First-principles data

With SOGGA11, we obtain for the point defect Sn_Ge (site 2 of 3) in La2Pd3ZnGe4 (#21) (substitution level 1/12) (remark: doubtful: it includes the strain energy of another functional's geometry) a substitution energy of -0.01 eV.

Calculations on a (010) film of Y2ScRh3 (about 14 Å thick ({110} on the underlying cubic axes), with Pt for the outermost Rh) with HISS+SOC yield a work function of 3.47 eV.

Calculations on MnRhCl6 (#5) with DFT-LDA yield a calculated band gap of 0.00 eV.

With r2SCAN+D3(BJ), we obtain for a neutral H interstitial in Ca2NH (Fd-3m) (32-atom cell) (remark: doubtful) a net spin moment of the cell of 0.186 μB and a largest spin moment on one atom of 0.036 μB.

With r2SCAN+SOC, we obtain for the point defect V_Ba^{0} in BaAgSi (#71) (24-atom supercell, elemental reference states) (remark: doubtful: it includes the strain energy of another functional's geometry) a formation energy of 3.16 eV.

Calculations on Sc4FeRh3 (I4/mmm) with PBEsol+DMFT yield a largest lasting moment of a d shell in the paramagnet of 0.322 μB, a largest instantaneous moment of a d shell of 1.693 μB and a mass enhancement of the quasiparticles of 1.213.

Calculations on the point defect Mg_Si in Cr3Si-type Nb3Si (substitution level 1/8) with DFT (r2SCAN) yield a density of states within about 0.4 eV of the Fermi level of 1.045 states/eV per atom.

Calculations on Fe3GaSi2 (#191) with DFT (r2SCAN) yield a lattice constant a of 4.898 Å and a lattice constant c of 3.876 Å.

Calculations on the (110) surface of W8Mo (I4/mmm) (20.0 Å film) with SCAN+rVV10 (remark: doubtful: it includes the strain energy of another functional's geometry) yield a surface energy of 3.82 J/m2.

With DFT (r2SCAN), we obtain for the (11-20) facet of ordered Ba0.5Sr0.5O (#187) (thickness t = 5.5 Å) a surface energy of 0.95 J/m2.

With r2SCAN+rVV10, we obtain for Lu6AsS4 (#63) a volume of 20.3 Å³/atom.

With DFT (PBEsol), we obtain for the (10-11) facet of Pt3Al2 (#194) (thickness t = 8.8 Å) a density of states within about 0.2 eV of the Fermi level of 0.341 states/eV per atom.

With r2SCAN+rVV10, we obtain for Hf2ZrNi2Pd2As4 (Fmm2) a formation energy of -0.76 eV/atom.

Calculations on RhAg2F8 (#12) with r2SCAN-L yield a density of states within about 0.4 eV of the Fermi level of 0.588 states/eV per atom, a spin polarisation near the Fermi level of -38.93 % and a largest spin moment on one atom of 0.897 μB.

With HSEsol, we obtain for the (100) surface of Zr4N3 (I4/mmm) (4.5 Å film) a density of states within about 0.2 eV of the Fermi level of 0.292 states/eV per atom.

With DFT (r2SCAN), we obtain for the point defect Nb_Ta (site 3 of 3) in Ta5Ru3 (#123) (substitution level 1/20) a substitution energy of 0.11 eV.

Calculations on InGaSTe (P-6m2) with PBEsol+D3(BJ) yield a calculated gap between filled and empty levels of 0.000 eV.

Calculations on the (001) facet of K2IrO4 (#12) (thickness t = 11.6 Å) with hybrid DFT (HSE06) yield a net magnetic moment of 0.14 μB/atom.

Calculations on a slab model of the (100) surface of TiVAl2 (t_film ≈ 8 Å, surface ∥ parent {110}_tet) with DFT (r2SCAN) yield a density of states within about 0.2 eV of the Fermi level of 0.638 states/eV per atom.

With DFT-LDA, we obtain for the (010) surface of SrCuInSe3 (P21/m) (10.1 Å film) an electron affinity of 4.31 eV.

Calculations on Co3PtAl4 (#146) with DFT (r2SCAN) yield a net magnetic moment of 0.31 μB/atom.

With hybrid DFT (HSE06), we obtain for CsRbH2Br2Cl2 (#5) a bulk modulus of 9 GPa.

With hybrid DFT (HSE06), we obtain for the point defect H_O (3-fold site) in M-type lutetium orthotantalate (#15) (with 6.25% hydrogen) a calculated widest gap near the Fermi level of 3.769 eV, a calculated gap between filled and empty levels of 1.774 eV, a net spin moment of the cell of 1 μB and a largest spin moment on one atom of 0.671 μB.

Calculations on WTi2C2Si (#194) with hybrid DFT (HSE06) yield a density of states within about 0.4 eV of the Fermi level of 0.350 states/eV per atom.